formula	space group	method	calculated band gap Eg [eV]
tin ditelluride (SnTe2)	Pa-3	HSE06	0.00